DFT results

With r2SCAN+rVV10, we obtain for rock-salt MgO with 2 B on Mg sites and 1 Mg vacancy in a 16-formula-unit supercell (lowest arrangement found, stress-free, space group Fmm2, pseudocubic axes a ≤ b ≤ c) (remark: this method missed its lab check) a frequency of the soft mode polarized along a of 468 1/cm, a soft-mode frequency (E ∥ b) of 468 1/cm, a soft-mode frequency ωs in the c direction of 199 1/cm, a soft-mode fraction of the ionic dielectric constant along a of 0.11, a soft-mode fraction of the ionic dielectric constant along b of 0.11 and a soft-mode share of the c-axis lattice permittivity of 0.42.